Calculated properties

Within optB88-vdW//r2SCAN+rVV10, the reaction CoCp2 → C10H9Co* + H* (by C-H scission, with the H going to the surface's N; CoCp2 = bis(cyclopentadienyl)cobalt) on pristine TiN(100) (simulation cell cross-section 1.16 nm²) (remark: r2SCAN+rVV10 missed its lab check on barriers) is found to have an activation barrier relative to the adsorbed state of 1.20 eV and a TS energy relative to separated reactants of 0.27 eV.